First-principles data

1. SbNi₂AlO₆ (R3, no. 146), neutral Ni vacancy (V_Ni) (site 1 of 2), 40-atom supercell, referenced to the pure elements: RPBE (remark: doubtful: it includes the strain energy of another functional's geometry) formation energy 0.90 eV